{"compound": "AgP2", "space_group": "#14", "expt.": "formation enthalpy -10.7 kcal/mol (298 K)", "method": "PET-MAD-S 1.6 (machine-learned potential)", "enthalpy of formation [eV per atom]": -0.04}
{"compound": "Hf3ZrC2N2", "space_group": "P4mm", "method": "SCAN", "enthalpy of formation [eV per atom]": -1.60}
{"compound": "ZrSiC2", "space_group": "#31", "method": "DFT-PBEsol", "enthalpy of formation [eV per atom]": -0.21}
{"compound": "NiCuCo2Zr8", "space_group": "#89", "method": "PET-OMat-S (machine-learned potential)", "enthalpy of formation [eV per atom]": -0.23}